Simulation summary

Within r2SCAN with half a core hole, an O atom (neighbours Ga at 1.82 Å (which has 4 O), Zn at 1.96 Å (4 O), Zn at 1.98 Å (4 O)) in amorphous oxide with a metal composition of In:Ga:Zn = 1:1:4 (quenched sample no. 1, free of defects, convolved with a 1 eV broadening function, energies calibrated on the observed peak of ZnO) (remark: not checked against measurements; a learned potential made the glass) is found to have an O K-edge absorption cross section at the 1st of 3 peaks of 1.00 Mb, a X-ray absorption cross-section σ at the 2nd of 3 O K-edge peaks of 1.29 Mb and a peak absorption cross section σ_peak at the oxygen K edge (3rd peak out of 3) of 0.54 Mb.

the gas-phase reaction TaF4(SH) → TaF4 + SH was studied in a collision-limit estimate on ωB97M-V//PBE0-D3(BJ) (remark: not checked against measurements), where its maximum possible log10 k∞ at 200 °C, k∞ in s⁻¹ equals -17.9, its maximum possible log10 k∞ at 300 °C, k∞ in s⁻¹ equals -11.7 and its maximum possible log10 k∞ at 400 °C, k∞ in s⁻¹ equals -7.4.

a vacancy of Se in free-standing monolayer MoSSe (Janus 2H) was studied in dielectric-dependent range-separated hybrid r2SCAN, where its favored charge state with the Fermi energy at the gap centre equals 0.00 e, its q_max (stable charge states) equals 0.00 e and its minimum stable defect charge q_min equals -1 e.

Within r2SCAN, an O atom (bonded to 4 In; 2.99 Å from the defect) (the higher in shift of 2 such) at interstitial H (charge -1; as H on metal; nearest metals In at 2.0 Å, In at 2.0 Å, In at 2.8 Å, In at 2.9 Å and In at 3.0 Å) in amorphous oxide with a metal composition of In:Ga:Zn = 3:1:1 (remark: not checked against measurements; a learned potential made the glass; usually not the lowest form at this charge; includes a lasting rearrangement of the glass; without the cell's charged background, about 0.2 eV higher per unit of positive charge; with the core hole its sign may differ) is found to have an O 1s binding energy shift in the initial-state approximation, relative to the O mean in the pristine film of 0.03 eV and a defect-induced initial-state shift in the O 1s binding energy of the same atom of 0.11 eV.